Computed values

PbSnSeTe in #160 ((0001) in-plane biaxial strain of -1.2%) was studied in TPSS, where its strain energy E<sub>s</sub> equals 1.903 meV atom⁻¹ and its average in-plane stress (σ<sub>xx</sub> + σ<sub>yy</sub>)/2 (tensile > 0) equals -0.791 GPa.